Calculated properties

HSE06 on r2SCAN+rVV10 geometries gives orthorhombic Pca2₁ ZrO₂ ((101) film, +3% biaxial strain, homogeneous switching via Pbcm with O crossing the cation planes) a calculated band gap (at the transition state) of 5.34 eV.
HSE06 on r2SCAN+rVV10 geometries gives a bilayer of GaSe-type GaInS2 (S-In-Ga-S from the bottom) on SnS2 in AbC BaaB stacking (atomic planes listed from the bottom, A/B/C for anions, layers strained to share one in-plane unit cell) (remark: not checked against measurements) a calculated band gap of 2.05 eV.
DFT (LDA) gives planar-constrained hexagonal h-AlN with 8.33% of the cations replaced by Be and 8.33% by Ti (fully relaxed, single Al₄₀Be₄Ti₄N₄₈ SQS) (remark: the same calculation in HSE06 missed its lab check) a calculated band gap (counting any defect levels) of 1.16 eV.
DFT (PBEsol) predicts that antipolar orthorhombic (Pbca) HfO₂ with La on 12.5% of the cation sites and compensating vacancies on 3.12% of the O sites, the dopants filling adjacent cation planes in turn normal to the polar phase's c axis (supercell of Hf₂₈La₄O₆₂, σij = 0 for all components) (remark: not checked against measurements) has a calculated band gap (counting any defect levels) of 3.87 eV.
HSE06 on r2SCAN+rVV10 geometries gives aluminum- and phosphorus-codoped HfO₂, space group Pbcn (No. 60), cation-site fractions 3.12% Al and 3.12% P (fully relaxed, single Hf₃₀AlPO₆₄ SQS) (remark: not checked against measurements) a calculated band gap (counting any defect levels) of 5.98 eV.
HSE06 on r2SCAN+rVV10 geometries predicts that perovskite-phase KNbO₃ ((110)-oriented film under 0% biaxial strain, space group R3m) (remark: not checked against measurements; one mode may be slightly unstable) has a calculated band gap of 3.57 eV.
HSE06 on r2SCAN+rVV10 geometries predicts that an antiparallel bilayer of Sb2Te3 in AbCaB CbAcB stacking (sites labeled bottom to top, uppercase for anions and lowercase for cations) (remark: not checked against measurements) has a calculated band gap of 0.79 eV.
HSE06 on r2SCAN+rVV10 geometries gives polar o-ZrO₂ with 6.25% of the cations replaced by Eu and 1.56% of the O sites left vacant as compensation (fully relaxed, single Zr₃₀Eu₂O₆₃ SQS) (remark: not checked against measurements; 4f levels left out) a calculated band gap (counting any defect levels) of 5.07 eV.
PBEsol with spin-orbit coupling gives an SnS-type monolayer of Sn2SSe (Sn and S above, Sn and Se below) (relaxed from a polar start) (remark: not checked against measurements) a calculated band gap of 0.81 eV.
DFT (r2SCAN) gives polar orthorhombic (Pca21) ZrO2 with Ca on 6.25% of the cation sites and compensating vacancies on 3.12% of the O sites (clamped to the polar phase's (001) plane at +2% biaxial strain, in its own lowest orientation, one quasi-random Zr30Ca2O62 cell) (remark: not checked against measurements) a calculated band gap (counting any defect levels) of 4.14 eV.
HSE06 on r2SCAN+rVV10 geometries gives perovskite BaTiO3 with 1 Cd for Ba in 8 formula units (stress-free, space group Cm) (remark: not checked against measurements; functionals give different space groups) a calculated band gap of 3.40 eV.
HSE06 on r2SCAN+rVV10 geometries gives wurtzite Al₀.₆₇Sc₀.₃₃N co-doped with Ca (4.17% of cation sites) and Hf (4.17% of cation sites) (zero external stress, single Al₂₈Sc₁₆Hf₂Ca₂N₄₈ SQS cell, lowest-lying free (unconstrained) switching path found, 48-f.u. cell) a calculated band gap (at the transition state) of 2.51 eV.
rev-vdW-DF2 with spin-orbit coupling gives a bilayer of SnSSe (S-Sn-Se from the bottom) in AbC BaC stacking (sites labeled bottom to top, uppercase for anions and lowercase for cations) (remark: not checked against measurements) a calculated band gap of 0.57 eV.
PBEsol with spin-orbit coupling gives a CuInP₂S₆-type monolayer of CuSbP₂S₆ (relaxed from a polar start, dipole up) (remark: not checked against measurements; another form is lower than the polar one) a calculated band gap of 1.60 eV.
HSE06 on r2SCAN+rVV10 geometries gives wurtzite AlN co-doped with Zn (16.7% of cation sites) and Si (16.7% of cation sites) ((0001) film, in-plane biaxial strain -3%, a single quasi-random Al₃₂Zn₈Si₈N₄₈ configuration, best (lowest) unconstrained path found for reversing P in 48 f.u.) a calculated band gap (at the transition state) of 3.80 eV.
HSE06 on r2SCAN+rVV10 geometries predicts that rock salt AlN with Be on 16.7% of the cation sites and Ge on 16.7% of the cation sites (stress-free, one quasi-random Al32Be8Ge8N48 cell) (remark: this method missed its lab check) has a calculated band gap (counting any defect levels) of 3.96 eV.
HSE06 on r2SCAN+rVV10 geometries gives a SnS₂ monolayer on a polar single-layer CuGaP₂Se₆ substrate (√3×√3/1×1 supercell, twist angle 30°, polar layer strained to match, its polarization pointing toward SnS₂, which is on its Cu side) (remark: not checked against measurements) a calculated band gap of 1.23 eV.
HSE06 on r2SCAN+rVV10 geometries predicts that wurtzite GaN with Li on 8.33% of the cation sites and Si on 16.7% of the cation sites (stress-free, one quasi-random Ga36Si8Li4N48 cell) (remark: this method missed its lab check) has a calculated band gap (counting any defect levels) of 2.46 eV.
HSE06 on r2SCAN+rVV10 geometries gives a van der Waals heterostructure of monolayer GaS on polar monolayer Ga₂Te₃ (α-In₂Se₃ structure) (2×2 overlayer on a (√3×√3)R30° polar substrate strained to fit, tetrahedral side up, substrate P↑ (toward GaS)) (remark: not checked against measurements) a calculated band gap of 0.80 eV.
r2SCAN+rVV10 predicts that tetragonal P42/nmc ZrO₂ co-doped with V on 6.25% of cation sites and N on 3.12% of anion sites (fully relaxed, single Zr₃₀V₂O₆₂N₂ SQS) (remark: not checked against measurements) has a calculated band gap (counting any defect levels) of 2.93 eV.
HSE06 on r2SCAN+rVV10 geometries gives tetragonal P42/nmc ZrO₂ co-doped with Al on 3.12% of cation sites and H on 1.56% of anion sites (fully relaxed, single Zr₃₁AlO₆₃H SQS) (remark: not checked against measurements) a calculated band gap (counting any defect levels) of 5.64 eV.
DFT (r2SCAN) gives antipolar Pbca HfO₂ with a cation-site La fraction of 6.25% and O-site vacancy fractions of 1.56% compensating plus 3.12% uncompensated (fully relaxed, single Hf₃₀La₂O₆₁ SQS) (remark: not checked against measurements) a calculated band gap (counting any defect levels) of 0.74 eV.
HSE06 on r2SCAN+rVV10 geometries predicts that Ti-doped monoclinic Hf₀.₅Zr₀.₅O₂ (P21/c) with 12.5% of cation sites substituted (coherent with the (111) plane of the polar phase at -2% biaxial strain, in its own most stable orientation, one SQS supercell (Hf₁₄Zr₁₄Ti₄O₆₄)) (remark: not checked against measurements; the monoclinic phase is strongly distorted) has a calculated band gap (counting any defect levels) of 4.87 eV.
DFT (PBEsol) gives the antipolar Pbca phase of HfO₂ with La and Nb substituted on 6.25% and 6.25% of the cation sites, respectively (coherent with the (001) plane of the polar phase at 0% biaxial strain, in its own most stable orientation, one SQS supercell (Hf₂₈La₂Nb₂O₆₄)) (remark: not checked against measurements) a calculated band gap (counting any defect levels) of 3.04 eV.